Calculated properties

Yb-doped m-Hf0.5Zr0.5O2 (P21/c), 18.8 cat% Yb, with 4.69% compensating O vacancies, 0 GPa, Hf13Zr13Yb6O61 quasirandom supercell, single configuration by r2SCAN+rVV10 (remark: the monoclinic phase is strongly distorted) → theoretical density 8.108 g/cm3, ω_eff of the polar phonons 331 cm⁻¹
4H-SiC, Hf(C) center, 2b site, CN = 4 (Si), d_avg = 1.88 Å by HSE06 → no-phonon line energy for hole trapping by the defect in charge state +1 1.91 eV, lattice relaxation energy for hole capture by the +1 charge state 0.29 eV, ⟨ħω⟩ (h⁺ capture, initial q = +1) 81 meV, lower limit of the Huang-Rhys parameter for hole capture at q = +1 3.6, classical activation barrier to radiationless hole capture at a centre of charge +1 2.23 eV, emission peak energy for radiative hole capture in charge state +1 1.62 eV
bare W(110) surface, reaction Hf(NMe2)4 → Hf(NMe2)3* + NMe2* (Hf(NMe2)4 = tetrakis(dimethylamido)hafnium) at a full inhibitor layer of ethanol (bound by EtOH → C2H5O* + ½ H2; 6.7 per nm²), at a gas pressure of 10 Pa, in a 1.48 nm² simulation cell by transition-state theory on r2SCAN+rVV10 (remark: not checked against measurements; a higher saddle may lie on the way; the inhibitors move aside, over an unknown barrier; with estimated vibrations) → log10 of the forward prefactor in s⁻¹ at 250 °C, with the adsorbed state as the initial state 8.2, decadic logarithm of the rate coefficient in s⁻¹ for reaction out of the adsorbed state at 250 °C -28.3
Si(001)-2×1 with adsorbed H on all spectator sites, band of the umbrella of SiH3 bonded to Ge (one mode per cell) at the reacting site after the step SiH4(g) → SiH3* + H* (at the two atoms of one dimer (bare Si and bare Ge)), 2.4 nm² supercell by r2SCAN+rVV10 (remark: not checked against measurements; this method's intensities are noisy on Si and Ge, and weak ones by twofold or more; the product may have lower forms) → out-of-plane IR intensity per cell 130 km/mol
ZnO, N(O) center, charge +1, spin 1, about C1 symmetry, nucleus: O with 4 Zn at 1.92 to 2.00 Å, 3.18 Å from the atom with the most spin by PBEsol on HSE06 geometries (remark: this charge is never the stable one) → isotropic ¹⁷O hyperfine constant A_iso -2.43 MHz, axial component of the ¹⁷O hyperfine tensor, (A∥ − A_iso)/2 -4.47 MHz, ¹⁷O quadrupole coupling constant -0.66 MHz, site spin magnetisation (Voronoi-cell integration) 0.054 electrons
In atom inserted into amorphous Al2O3, net charge +1, Fermi energy at midgap, cell average over ground-state sites by DD-PBE0 on r2SCAN geometries (remark: not checked against measurements; a learned potential made the glass) → formation energy with μ_In set to the energy of an isolated In atom -1.24 eV
the gas-phase reaction LaCp3(PMe3) → LaCp3 + PMe3 by a collision-limit estimate on PBE0-D3(BJ) (remark: not checked against measurements) → upper limit of log10 k∞ (k∞ in s⁻¹) at 200 °C 8.7, upper limit of log10 k∞ (k∞ in s⁻¹) at 300 °C 10.5, upper limit of log10 k∞ (k∞ in s⁻¹) at 400 °C 11.7
monoclinic (P21/c) HfO2 with Ge on 18.8% of the cation sites, stress-free, one quasi-random Hf26Ge6O64 cell by r2SCAN+rVV10 (remark: the monoclinic phase is strongly distorted) → average AIM (Bader) charge of Ge 2.52 e, average AIM (Bader) charge of Hf 2.72 e, average AIM (Bader) charge of O -1.34 e